First-principles data

A neutral Ti-site vacancy ($\mathrm{V_{Ti}}$) (15-fold site) in Ti$_7$Al$_6$ (R-3m, rhombohedral) (52-atom cell, Al-rich) was studied in r2SCAN, where its E$_{form}$ equals 3.19 eV.

Within HSE06, a neutral N-site vacancy ($\mathrm{V_{N}}$) (next to 4 Ga) in Ga$_5$AlN$_6$ (C222, orthorhombic) (24-atom cell, from the pure elements) (remark: doubtful: it includes the strain energy of another functional's geometry) is found to have an E$_{form}$ of 3.98 eV.

Neutral B in an interstitial position ($\mathrm{B_{i}}$) in V$_4$AlSe$_8$ (F-43m, cubic) (26-atom cell, from the pure elements) was studied in r2SCAN (remark: doubtful: the cells may be in different spin or electronic states, so their differences needn't come from the stated change), where its E$_{form}$ equals 1.66 eV.

A neutral Cu vacancy (site 1 of 4) in AgCu3In (P-1) (30-atom cell, from the pure elements) was studied in HSE06 (remark: doubtful: it includes the strain energy of another functional's geometry), where its E$_{form}$ equals 0.60 eV.

A neutral S-site vacancy ($\mathrm{V_{S}}$) (next to 3 Hg and 1 Zn) in CdHg$_6$ZnS$_8$ (P-42m, tetragonal) (32-atom cell, from the pure elements) was studied in r2SCAN, where its E$_{form}$ equals 1.66 eV.

Within mBEEF, a neutral Cd-site vacancy ($\mathrm{V_{Cd}}$) (site 1 of 2) in CdZn$_2$O$_3$ (Pm, monoclinic) (24-atom cell, from the pure elements) (remark: doubtful: it includes the strain energy of another functional's geometry) is found to have an E$_{form}$ of 4.59 eV.

Within LDA, a neutral Ga-on-Bi antisite in Ga2BiSbO8 (Cmmm) (48-atom cell, from the pure elements) (remark: doubtful: it includes the strain energy of another functional's geometry) is found to have an E$_{form}$ of 0.71 eV.

A neutral O interstitial in Sr3Al2SnO9 (P-3m1) (45-atom cell, from the pure elements) was studied in HSE06 (remark: doubtful: it includes the strain energy of another functional's geometry), where its E$_{form}$ equals 1.59 eV.

Within r2SCAN, neutral H in an interstitial position ($\mathrm{H_{i}}$) in Sr$_2$CuSi (R3m, rhombohedral) (28-atom cell, from the pure elements) is found to have an E$_{form}$ of -0.49 eV.

Within r2SCAN, a neutral La vacancy in La2Pt4CuSi3 (C222) (40-atom cell, from the pure elements) (remark: doubtful) is found to have an E$_{form}$ of 4.93 eV.

Neutral interstitial Al ($\mathrm{Al_{i}}$) in Ga$_3$Al$_3$As$_4$Sb$_2$ (Pmm2, orthorhombic) (24-atom cell, from the pure elements) was studied in HSE06 (remark: doubtful: it includes the strain energy of another functional's geometry), where its E$_{form}$ equals 2.96 eV.

Within PBEsol, neutral O in an interstitial position ($\mathrm{O_{i}}$) in CrNiGe (Cmcm, orthorhombic) (24-atom cell, from the pure elements) is found to have an E$_{form}$ of 0.18 eV.

Within PBEsol, a neutral La-site vacancy ($\mathrm{V_{La}}$) (next to 8 La and 4 Mg) in Mg$_4$La$_3$ (I4/mmm, tetragonal) (35-atom cell, La-rich) is found to have an E$_{form}$ of 1.45 eV.

Neutral interstitial Al ($\mathrm{Al_{i}}$) in CuAlGe (F-43m, cubic) (24-atom cell, from the pure elements) was studied in rSCAN (remark: doubtful: it includes the strain energy of another functional's geometry), where its E$_{form}$ equals 2.17 eV.

A neutral Ga-site vacancy ($\mathrm{V_{Ga}}$) (12-fold site) in AgGa$_4$Al$_3$ (P-1, triclinic) (32-atom cell, from the pure elements) was studied in rVV10 (remark: doubtful: it includes the strain energy of another functional's geometry), where its E$_{form}$ equals -0.17 eV.

Within PBEsol, a neutral Ta vacancy (4-fold site) in T2-Ta5B2Si (I4/mcm) (32-atom cell, from the pure elements) is found to have an E$_{form}$ of 3.06 eV.

Within r2SCAN, a neutral In antisite on the Y site ($\mathrm{In_{Y}}$) in CaYPt$_4$In$_2$ (P-6m2, hexagonal) (32-atom cell, from the pure elements) is found to have an E$_{form}$ of 2.44 eV.

Within BLYP, a neutral Al antisite on the Zr site ($\mathrm{Al_{Zr}}$) in Sc$_2$ZrAl$_6$ (P6/mmm, hexagonal) (54-atom cell, from the pure elements) (remark: doubtful: it includes the strain energy of another functional's geometry) is found to have an E$_{form}$ of 1.27 eV.

Neutral interstitial O ($\mathrm{O_{i}}$) in BaAu$_2$O$_2$ (I4$_1$/amd, tetragonal) (30-atom cell, from the pure elements) was studied in r2SCAN+D3(BJ), where its E$_{form}$ equals 0.31 eV.

A neutral Ti-site vacancy ($\mathrm{v_{Ti}}$) (6-fold site) in Ti$_{10}$VSb$_5$ (C2, monoclinic) (32-atom cell, from the pure elements) was studied in r2SCAN+SOC (remark: doubtful: it includes the strain energy of another functional's geometry), where its E$_{form}$ equals 1.32 eV.

A neutral Ti antisite on the Sc site ($\mathrm{Ti_{Sc}}$) (site 3 of 3) in Sc$_5$Ti$_3$N$_8$ (R-3m, rhombohedral) (32-atom cell, from the pure elements) was studied in MACE-MPA-0 (machine-learned potential), where its E$_{form}$ equals 0.57 eV.

A neutral Sc-site vacancy ($\mathrm{V_{Sc}}$) (site 4 of 4) in Sc$_5$In$_2$AlN$_8$ (C222, orthorhombic) (48-atom cell, from the pure elements) was studied in r2SCAN+rVV10, where its E$_{form}$ equals 9.85 eV.

Within r2SCAN, a neutral La-site vacancy ($\mathrm{V_{La}}$) in La$_3$TlC (Pm-3m, cubic) (35-atom cell, from the pure elements) is found to have an E$_{form}$ of 2.03 eV.

Neutral Li in an interstitial position ($\mathrm{Li_{i}}$) in galena (PbS) (32-atom cell, Pb-rich) was studied in PBEsol, where its E$_{form}$ equals -0.43 eV.